Computed values

amorphous InGaZnO4 of low density (4.75 g/cm³), In atom (bonded to 5 O; 3.95 Å from the defect) at interstitial H (charge -1; as H on metal; nearest metals Ga at 1.6 Å, In at 2.2 Å, Zn at 3.5 Å, Zn at 3.8 Å and In at 4.0 Å); r²SCAN (remark: not checked against measurements; a learned potential made the glass; usually not the lowest form at this charge; without the cell's charged background, about 0.2 eV higher per unit of positive charge; with the core hole its sign may differ); initial-state In 1s binding-energy shift (relative to its element's mean in the defect-free film) -0.01 eV; initial-state In 1s binding-energy shift (relative to the same atom without the defect) -0.03 eV
amorphous oxide with a metal composition of In:Ga:Zn = 10:1:1, In atom (bonded to 6 O; 3.82 Å from the defect) at interstitial H (charge +1; as a hydroxyl; nearest metals Zn at 2.2 Å, In at 2.5 Å, In at 2.6 Å, In at 2.7 Å and In at 2.9 Å); r²SCAN (remark: not checked against measurements; a learned potential made the glass; without the cell's charged background, about 0.2 eV higher per unit of positive charge; with the core hole its sign may differ); initial-state In 1s binding-energy shift (relative to its element's mean in the defect-free film) -0.25 eV; initial-state In 1s binding-energy shift (relative to the same atom without the defect) 0.10 eV
indium zinc oxide (amorphous, 1 In per 1 Zn), In atom (bonded to 5 O; 2.63 Å from the defect) at interstitial H (charge +1; as a hydroxyl; nearest metals In at 2.3 Å, Zn at 2.5 Å, In at 2.6 Å, In at 2.6 Å and In at 2.9 Å); r²SCAN (remark: not checked against measurements; a learned potential made the glass; without the cell's charged background, about 0.2 eV higher per unit of positive charge; with the core hole its sign may differ); initial-state In 1s binding-energy shift (relative to its element's mean in the defect-free film) 0.10 eV; initial-state In 1s binding-energy shift (relative to the same atom without the defect) 0.04 eV
indium gallium oxide (amorphous, 3 In per 1 Ga), In atom (neighbours O at 2.03, 2.08, 2.11, 2.12 and 2.31 Å; nearest metal In at 3.19 Å; 2.42 Å from the defect) at an O vacancy (charge +2; the missing O was bonded to 4 In; nearest metals In at 2.4 Å, In at 2.5 Å, In at 2.6 Å, In at 3.1 Å and In at 3.2 Å); r²SCAN (remark: not checked against measurements; a learned potential made the glass; includes a lasting rearrangement of the glass; without the cell's charged background, about 0.2 eV higher per unit of positive charge; with the core hole its sign may differ); initial-state In 1s binding-energy shift (relative to its element's mean in the defect-free film) -0.06 eV; initial-state In 1s binding-energy shift (relative to the same atom without the defect) 0.47 eV